Computed values

We ran SevenNet-l3i5+D3(BJ) (machine-learned potential) on BaPbTiSnO$_6$ (Pmmm) (remark: doubtful: the cell and its end members may not have kept one structure) and found that its mixing energy relative to Ba$_2$TiSnO$_6$ and Pb$_2$TiSnO$_6$ in the P4/mmm structure is 2.756 meV per atom.